Computed values

At the rev-vdW-DF2 level, the band of the antisymmetric C-H stretch of CH2 bonded to C and N (mixed with the antisymmetric C-H stretch of CH3 bonded to N; one mode per cell) at the reacting site after the step (O)2Hf(NEtMe)2* + H2O → (O)2Hf(NEtMe)(OH)* + HNEtMe (earlier: Hf(NEtMe)4 binds at O-H and loses NEtMe as HNEtMe, then the grafted group loses NEtMe as HNEtMe to another O-H) on SiO2 (amorphous, surface OH: 4.1 nm⁻²) (1.5 nm² cell) (remark: such values missed their lab check in r2SCAN+rVV10; one small patch, and a learned potential made the glass; the product may have lower forms) shows a harmonic wavenumber of 2937 cm-1.